{"formula": "Ta2WMoSe8", "sg": "#187", "case": "substitutional P impurity at the Se site (PSe) (site 2 of 4), 1-in-32 replacement", "xc": "rVV10", "substitution energy E_sub [eV]": 1.07}
{"formula": "Mg3Sc3CuGe2", "sg": "#157", "case": "substitutional Pb impurity at the Ge site (PbGe), 1-in-6 replacement", "xc": "r²SCAN", "substitution energy E_sub [eV]": 1.03}
{"formula": "TlSe-type In0.5Ga0.5Te", "sg": "#140", "case": "substitutional Sn impurity at the Te site (SnTe), 1-in-16 replacement", "xc": "MACE-MPA-0 (machine-learned potential)", "substitution energy E_sub [eV]": 1.29}
{"formula": "orthorhombic AgCNS", "case": "substitutional Te impurity at the Ag site (TeAg), 1-in-8 replacement", "xc": "HSE", "remark": "doubtful: it includes the strain energy of another functional's geometry", "substitution energy E_sub [eV]": 1.90}